Er4YAl15 (R-3m); DFT-r2SCAN; λ_ep 0.27; Σλ_ν/λ for the three lowest phonon branches (ν = 1–3) 10 %; superconducting critical temperature T_c in the absence of 4f moments 0.00 K; anisotropic superconducting T_c neglecting 4f magnetic moments 0.00 K; phonon-enhanced Sommerfeld coefficient 16 mJ/(K² mol of formula units); Fermi-level density of states g(E_F) summed over spin 0.26 per eV per atom
Sc₃SiS₂ (Immm, no. 71); DFT-r2SCAN; λ_ep 0.23; Σλ_ν/λ for the three lowest phonon branches (ν = 1–3) 16 %; superconducting critical temperature T_c 0.00 K; T_c^aniso 0.00 K; phonon-enhanced Sommerfeld coefficient 5.0 mJ/(K² mol of formula units); Fermi-level density of states g(E_F) summed over spin 0.29 per eV per atom
SmPtSn (P6̄2m, no. 189); DFT-r2SCAN; λ_ep 0.20; Σλ_ν/λ for the three lowest phonon branches (ν = 1–3) 32 %; superconducting critical temperature T_c in the absence of 4f moments 0.00 K; anisotropic superconducting T_c neglecting 4f magnetic moments 0.00 K; phonon-enhanced Sommerfeld coefficient 2.4 mJ/(K² mol of formula units); Fermi-level density of states g(E_F) summed over spin 0.29 per eV per atom
YMg₂ZrAu₄ (P4/mmm, no. 123); DFT-r2SCAN; λ_ep 0.69; Σλ_ν/λ for the three lowest phonon branches (ν = 1–3) 46 %; superconducting critical temperature T_c 1.7 K; T_c^aniso 1.8 K; T_c^McMillan 1.9 K; Allen–Dynes T_c 2.0 K